Computed values

compound	space group	method	result
Sr2ZrSnSi2O10	P2_1/c	DFT-HSE06	atomic volume 13.2 Å³/atom
Ba2Zr9C6Bi4	R-3	DFT-r2SCAN	computed E_gap 0.00 eV
NaAlCr4Te8	F-43m	DFT-r2SCAN	shear modulus G 17 GPa; Young's modulus 46 GPa
In2Ga3AlAs6	P1	the study of doping limits (r2SCAN+rVV10, against HSE06's band edges)	n-type Fermi-level limit below EC -0.46 eV; EF − EV at the p-type doping limit -0.57 eV